| Formula | Space group | Functional | Result |
|---|---|---|---|
| La2PdAu3Sn2 | P3m1 | DFT (r2SCAN) | elastic constant C11 129 GPa; elastic constant C12 83.0 GPa; elastic constant C13 71.7 GPa; elastic constant C33 97.4 GPa; elastic constant C44 28.7 GPa; elastic constant C14 6.1 GPa |
| InZrPt2 | Fm-3m, no. 225 | DFT (r2SCAN) | elastic constant C11 185 GPa; elastic constant C12 169 GPa; elastic constant C44 46.0 GPa |
| CoSeO4·H2O | C2/c | r2SCAN+U | elastic constant C46 10.2 GPa |
| Cu2MgP4 | Fddd, no. 70 | DFT (r2SCAN) | elastic constant C11 126 GPa; elastic constant C12 68.8 GPa; elastic constant C13 57.0 GPa; elastic constant C22 151 GPa; elastic constant C23 66.0 GPa; elastic constant C33 170 GPa |